First-principles data

PET-OMat-S (machine-learned potential) run on TaRuCN in P3m1 finished: Hill-averaged shear modulus G_H = 48.00 GPa, Hill Young's modulus E_H = 135.1 GPa, C11 = 311.5 GPa, C12 = 180.9 GPa, C13 = 185.4 GPa, C33 = 521.6 GPa
PET-OMat-S+D3(BJ) (machine-learned potential) run on Sc2InAlN4 in P4/mmm finished: Hill-averaged shear modulus G_H = 136.2 GPa, Hill Young's modulus E_H = 329.8 GPa, C11 = 411.5 GPa, C12 = 72.46 GPa, C13 = 106.9 GPa, C33 = 320.4 GPa
MACE-MPA-0 (machine-learned potential) run on Zn3O2Se in Imm2 finished: Hill-averaged shear modulus G_H = 31.15 GPa, Hill Young's modulus E_H = 84.16 GPa
PET-OMAD-S (machine-learned potential) run on BaTiAg2Sb4 in P4mm finished: Hill-averaged shear modulus G_H = 17.73 GPa, Hill Young's modulus E_H = 48.13 GPa, C11 = 78.69 GPa, C12 = 56.41 GPa, C13 = 43.06 GPa, C33 = 68.70 GPa